Computed values

Formula  Symmetry  Functional  Remark  ΔH$_{mix}$ relative to KF (Fm-3m) and LiF (Fm-3m) [meV atom⁻¹]
KLi$_{5}$F$_{6}$  #12  HSE06  doubtful: the cell and its end members may not have kept one structure  116.2